Simulation summary

YScInN3 (space group I4mm), (110) biaxial strain, ε∥ = +4.5%, ε⊥ = 0 / PBE / average nearest-neighbor distance: 2.278 Å / d_min(Sc–first shell): 2.181 Å / longest Sc–neighbour distance in the first coordination sphere: 2.476 Å
YBa2NbO6 (space group P4/mmm), fixed ScBa2NbO6 cell / PBEsol / average nearest-neighbor distance: 2.161 Å / ⟨dNN⟩ (Y site, 6-fold coordination): 2.112 Å
cubic ZrO2 (space group Fm-3m) / PBEsol (remark: doubtful) / average nearest-neighbor distance: 2.194 Å / lattice parameter a: 5.067 Å / ⟨dNN⟩ (Zr site, 8-fold coordination): 2.194 Å; vs lab value: a = 5.09 Å (fluorite, 298 K)
ScAlB2N4 (space group P3m1), fixed GaAlB2N4 cell / PBEsol / average nearest-neighbor distance: 1.634 Å / ⟨dNN⟩ (Sc site, 4-fold coordination): 1.954 Å
KLi2AuO2 (space group I4mm), +1.5% uniaxial deformation along [110], cell otherwise fixed / PBE / average nearest-neighbor distance: 2.129 Å / d_min(O–first shell): 2.021 Å / longest O–neighbour distance in the first coordination sphere: 2.317 Å
MnBi2S4, ultrathin sheet / PBE / average nearest-neighbor distance: 2.686 Å / out-of-plane distance between the outermost atoms: 9.616 Å / lattice parameter a: 3.943 Å / ⟨dNN⟩ (S site, 3-fold coordination): 2.680 Å
Cd2InGaO5 (space group P63/mmc), +1.6% biaxial strain in the (10-10) plane, other dimensions held / PBE / average nearest-neighbor distance: 2.129 Å / d_min(O–first shell): 1.982 Å / longest O–neighbour distance in the first coordination sphere: 2.295 Å
ZrSnSe4, sheet / PBEsol / average nearest-neighbor distance: 2.685 Å / out-of-plane distance between the outermost atoms: 3.198 Å / lattice parameter a: 3.716 Å / unit-cell parameter b: 6.686 Å / ⟨dNN⟩ (Zr site, 6-fold coordination): 2.688 Å
Ge2InSbTe5 (space group R3m), fixed Ge2BiSbTe5 cell / r²SCAN+rVV10 / average nearest-neighbor distance: 2.910 Å / ⟨dNN⟩ (In site, 6-fold coordination): 3.000 Å
InGaAl2N4 (space group P-42m), (001) biaxial strain, ε∥ = +1%, ε⊥ = 0 / PBEsol / average nearest-neighbor distance: 1.958 Å / d_min(Al–first shell): 1.926 Å / longest Al–neighbour distance in the first coordination sphere: 1.926 Å
Ba2ZrTiO6 (space group I4/mmm), fixed Ba2ZrPbO6 cell / r2SCAN / average nearest-neighbor distance: 2.260 Å / ⟨dNN⟩ (Ti site, 6-fold coordination): 2.063 Å
ordered W0.5Mo0.5S2 (space group P-6m2), [1-100], [0001] shear strain component = +5.4% / PBE+D3(BJ) / average nearest-neighbor distance: 2.401 Å / d_min(W–first shell): 2.404 Å / longest W–neighbour distance in the first coordination sphere: 2.410 Å
Ga5P2As2Sb (space group Imm2), fixed Al5P2As2Sb cell / PBEsol / average nearest-neighbor distance: 2.445 Å / ⟨dNN⟩ (Ga site, 4-fold coordination): 2.464 Å
KNi2Se2 (space group I4/mmm), (001) biaxial strain, ε∥ = +2%, ε⊥ = 0 / PBEsol / average nearest-neighbor distance: 2.562 Å / d_min(Ni–first shell): 2.356 Å / longest Ni–neighbour distance in the first coordination sphere: 2.356 Å
ordered Hf0.75Zr0.25O2 (space group Amm2), [010], [100] shear strain component = +3.38% / PBE / average nearest-neighbor distance: 2.065 Å / d_min(O–first shell): 2.061 Å / longest O–neighbour distance in the first coordination sphere: 2.078 Å
Ag2SnCl6 (space group Fm-3m), fixed K2SnCl6 cell / PBEsol / average nearest-neighbor distance: 2.677 Å / ⟨dNN⟩ (Ag site, 12-fold coordination): 3.507 Å
CdIn2Se4 (space group Aem2), fixed ZnIn2Se4 cell / PBEsol / average nearest-neighbor distance: 2.569 Å / ⟨dNN⟩ (Cd site, 4-fold coordination): 2.613 Å
MgCdSn2O6 (space group R3), (0001) biaxial strain, ε∥ = +1%, ε⊥ = 0 / PBEsol / average nearest-neighbor distance: 2.085 Å / d_min(Mg–first shell): 2.102 Å / longest Mg–neighbour distance in the first coordination sphere: 2.220 Å
VP2 (space group C2/m), on the lattice of WP2 / PBEsol / average nearest-neighbor distance: 2.410 Å / ⟨dNN⟩ (V site, 11-fold coordination): 2.652 Å
Ge2MoCrTe6, sheet, +0.5% uniaxial strain in its plane, at right angles to a shortest lattice vector / PBE / average nearest-neighbor distance: 2.623 Å / out-of-plane distance between the outermost atoms: 3.474 Å / d_min(Cr–first shell): 2.783 Å / longest Cr–neighbour distance in the first coordination sphere: 2.787 Å / resulting in-plane strain in the transverse direction: -0.118 %
InBiTe (space group P3m1), on the lattice of InBiSe / PBEsol / average nearest-neighbor distance: 2.977 Å / ⟨dNN⟩ (Te site, 6-fold coordination): 3.037 Å
PtPd2Cd (space group C2/m), (100) biaxial strain, ε∥ = +2.25%, ε⊥ = 0 / PBEsol / average nearest-neighbor distance: 2.785 Å / d_min(Pt–first shell): 2.774 Å / longest Pt–neighbour distance in the first coordination sphere: 2.897 Å
Nb3W3C5 (space group Cm), +2.4% uniaxial deformation along [100], cell otherwise fixed / PBE / average nearest-neighbor distance: 2.122 Å / d_min(W–first shell): 2.057 Å / longest W–neighbour distance in the first coordination sphere: 2.253 Å
AgCuBr2 (space group R-3m), on the lattice of AgCuCl2 / PBEsol / average nearest-neighbor distance: 2.564 Å / ⟨dNN⟩ (Br site, 6-fold coordination): 2.616 Å
Co2Ni2SnSi7 (space group Fmm2), fixed Co2Ni2Si7Ge cell / PBE / average nearest-neighbor distance: 2.293 Å / ⟨dNN⟩ (Sn site, 10-fold coordination): 2.614 Å
TlI (space group Fm-3m), (001) biaxial strain, ε∥ = +1%, ε⊥ = 0 / PBE / average nearest-neighbor distance: 3.563 Å / d_min(Tl–first shell): 3.563 Å / longest Tl–neighbour distance in the first coordination sphere: 3.599 Å
NaSc2FeO6 (space group R-3), fixed NaLa2FeO6 cell / r2SCAN / average nearest-neighbor distance: 1.977 Å / ⟨dNN⟩ (Sc site, 3-fold coordination): 2.120 Å
Sc2GaN3 (space group Immm), fixed Sc2AlN3 cell / PBEsol / average nearest-neighbor distance: 2.142 Å / ⟨dNN⟩ (Ga site, 6-fold coordination): 2.154 Å
CuO (space group P42/mmc), (001) biaxial strain, ε∥ = +1.5%, ε⊥ = 0 / PBE / average nearest-neighbor distance: 1.977 Å / d_min(Cu–first shell): 1.977 Å / longest Cu–neighbour distance in the first coordination sphere: 1.977 Å
SiCO4 (space group P21), +2.4% biaxial strain in the (001) plane, other dimensions held / PBEsol / average nearest-neighbor distance: 1.456 Å / d_min(O–first shell): 1.372 Å / longest O–neighbour distance in the first coordination sphere: 1.630 Å
HfAsI (space group P3m1), (0001) biaxial strain, ε∥ = +2%, ε⊥ = 0 / PBE+D3(BJ) / average nearest-neighbor distance: 2.751 Å / d_min(As–first shell): 2.610 Å / longest As–neighbour distance in the first coordination sphere: 2.610 Å
wurtzite GaP (space group P63mc), +3% biaxial strain in the (0001) plane, other dimensions held / PBE / average nearest-neighbor distance: 2.414 Å / d_min(Ga–first shell): 2.414 Å / longest Ga–neighbour distance in the first coordination sphere: 2.437 Å